## trigonal Zn2Pt in No. 164
CHGNet 0.3.0 (machine-learned potential) results
lowest zone-centre optic mode frequency (negative when imaginary): 56.48 cm⁻¹

## monoclinic Zn2TiZr3N2 in No. 6
optPBE-vdW results
electronic DOS in a window of about ±0.4 eV centered on the Fermi energy: 0.524 states/eV per atom
enthalpy of mixing ΔH_mix from the R-3m end members Ti2ZnN and Zr2ZnN: 15.79 meV per atom

## LiTiRhPb in F-43m, +1% uniaxial strain along [001]
PBEsol+DMFT results
largest lasting magnetic moment of any d shell in the paramagnetic regime: 0.021 μB
maximum short-time (τ = 0) d-shell moment: 1.642 μB

## orthorhombic ZnCdPt2 in No. 47
SCAN results
computed bandgap: 0.0 eV

## orthorhombic CdK2FCl3 in No. 71
HSE06 results
Hill shear modulus: 10.88 GPa
polycrystalline Young's modulus (Hill): 28.77 GPa
ω_max(Γ) of the simulation cell: 388.0 cm⁻¹
polycrystalline Poisson's ratio ν (Hill average): 0.322
longitudinal acoustic velocity (polycrystalline average): 3.828 km s⁻¹
transverse elastic wave velocity in the polycrystal: 1.963 km s⁻¹

## triclinic Mo2W8NbTa in No. 2
BEEF-vdW results
computed bandgap: 0.0 eV

## Cd3SSeTe in P3m1
PBEsol results
lowest zone-centre optic mode frequency (negative when imaginary): 26.70 cm⁻¹
average κ_L at 300 K: 4.390 W m⁻¹ K⁻¹
basal-plane (⊥ c) lattice thermal conductivity at T = 300 K: 4.454 W m⁻¹ K⁻¹
lattice thermal conductivity in the c direction at 300 K: 4.262 W m⁻¹ K⁻¹
isotopically pure lattice thermal conductivity κ_pure at 300 K, averaged over x, y and z: 4.449 W m⁻¹ K⁻¹

## Ba2InO3F in P4/nmm
PBEsol results
lowest zone-centre optic mode frequency (negative when imaginary): 40.30 cm⁻¹
average ε_∞: 3.958
direction-averaged n(0): 1.989
birefringence Δn (n_e − n_o): -0.053

## wurtzite gallium phosphide, +1.5% equibiaxial strain in (11-20)
BLYP results
remark: doubtful
average ε_∞: 11.23
direction-averaged n(0): 3.350
expt.: unstrained GaP (zincblende, F-43m): electronic permittivity 9.09 (300 K), refractive index 3.45 (298 K)

## trigonal Cd3Be3S5Se in No. 156
PET-OMAD-S (machine-learned potential) results
formation energy per atom: -0.7 eV/atom

## tetragonal HgK2SiSe4 in No. 121, uniaxially strained by -2.4% along [001]
HSE06+BSE results
electron–hole binding energy of the lowest direct excitonic state: 0.444 eV
lowest dipole-allowed exciton energy: 2.491 eV

## trigonal Nb2TaSi3C6 in No. 156, keeping the TaTi2Si3C6 lattice
PBEsol results
300 K lattice-scattering resistivity in the basal plane: 82.12 μΩ·cm
phonon contribution to the c-axis resistivity at 300 K: 362.8 μΩ·cm
λ: 0.599
electron mean free path at 300 K: 2.584 nm

## rhombohedral zirconium disulfide in No. 166
optB88-vdW results
computed minimum vertical band gap: 1.484 eV

## MnAlF5 in Immm, +0.8% biaxial strain in the (100) plane
r2SCAN results
highest spin magnetic moment among all atomic sites: 4.385 μB
strain energy: 1.140 meV per atom
average in-plane normal stress (+ tensile, − compressive): 1.852 GPa
expt.: unstrained MnAlF5 (phase not stated): ordered moment 4.05 μB (for Mn, 1.2 K)

## rhombohedral Sn5S2Se3 in No. 166, keeping the Pb5S2Se3 lattice
PBEsol results
lowest zone-centre optic mode frequency (negative when imaginary): -68.19 cm⁻¹

## orthorhombic Sc3La2P4As in No. 44, +1.6% equibiaxial strain in (010)
PBEsol results
lowest zone-centre optic mode frequency (negative when imaginary): 61.10 cm⁻¹